Computed values

With DFT-PBEsol, we obtain for Mn3Co2Al3 (P-6m2) (on the lattice of Mn3Ir2Al3) a magnetic moment of 1.47 Bohr magnetons per atom.
With DFT-PBEsol, we obtain for HgCr2S4 (Fd-3m) (+1.5% uniaxial strain along [001]) a magnetic moment of 0.85 Bohr magnetons per atom. When unstrained HgCr2S4 (spinel, Fd-3m) is measured, the saturation moment per atom is 0.757 μB (4 K).
Calculations on Ti₃VO₈ (Immm, no. 71) with DFT-PBEsol yield a magnetic moment of 0.08 Bohr magnetons per atom.
With AM05, we obtain for VS₂ (Pnnm, no. 58) a magnetic moment of 0.26 Bohr magnetons per atom.
With DFT (LDA), we obtain for InVTe3 (P3m1) (+2% biaxial strain in the (0001) plane) a magnetic moment of 0.40 Bohr magnetons per atom.
Calculations on a sheet of Ge2CrWTe6 with DFT-r2SCAN yield a magnetic moment of 0.59 Bohr magnetons per atom.
Calculations on Cu₂MnTlF₇ (C2/c, no. 15) with DFT-r2SCAN yield a magnetic moment of 0.00 Bohr magnetons per atom.
With DFT-PBE, we obtain for ZrCoH3 (Cmcm) a magnetic moment of 0.14 Bohr magnetons per atom.
With DFT-PBEsol, we obtain for Bi₂CrIrO₆ (P4mm, no. 99) (in the Bi₂CrCoO₆ lattice) a magnetic moment of 0.29 Bohr magnetons per atom.
Calculations on VPt₂S₃Se₃ (P3m1, no. 156) (in the SnPt₂S₃Se₃ lattice) with DFT-PBEsol yield a magnetic moment of 0.13 Bohr magnetons per atom.
Calculations on InFe₃O₆ (R3, no. 146) with DFT-HSE06 yield a magnetic moment of 0.50 Bohr magnetons per atom.
With DFT-PBE, we obtain for MnCr₂O₄ (I4₁md, no. 109) (+3% isotropic strain within the (100) plane) a magnetic moment of 0.00 Bohr magnetons per atom. Experimentally, unstrained MnCr2O4 (spinel, Fd-3m) has a saturation moment per atom of 0.171 μB (4 K).